DFT-r2SCAN gives MnScHf3N5 in Cm a magnetic moment of 0.0 μB per atom.
DFT-HSE06 gives Ir2SiO5 in P-1 a magnetic moment of 0.0 μB per atom.
DFT-r2SCAN gives LiPtRhO4 in P4_122 an electronic permittivity by r2SCAN of 6.08.
DFT-r2SCAN predicts that ordered ScHf1.5Zr0.5C2N in Pmma has a bulk modulus of 231 GPa.
DFT-r2SCAN predicts that neutral V_Ca in Ba4CaSi2Sb in I4/mcm (Ca-rich limit) has a formation energy of 0.2 eV.
DFT-r2SCAN gives AgScZrTiTe6 in P312 a formation energy of -0.9 eV per atom.
DFT-r2SCAN predicts that a (021) slab of ScIrZn in Cmcm has a work function of 3.5 eV.
DFT-r2SCAN gives a (211) slab of La2SiC in I-42d a surface energy of 0.9 J/m².